| crystal | symmetry | case | theory | remark | result |
|---|---|---|---|---|---|
| MnRu3Al2 | P4/mmm | - | SCAN | not the ground state | calculated energy gap 0.00 eV |
| Hg2SSe | R3m | R3m ordering, 50% unlike pairs | DFT (r2SCAN) | - | relative energy vs. the R3m ordering with 25% heteroatomic pairs 0.196 meV/atom |
| Ag2C2N2TeSe | P3m1 | - | hybrid DFT (HSE06) | - | calculated energy gap 2.25 eV |
| UNiSb2 | P4/nmm | - | AM05 | not the ground state | N(E) within ~0.2 eV of E_F 2.066 states/eV per atom; spin polarization ratio near the Fermi energy 76.38 %; maximum local spin moment 1.654 μB |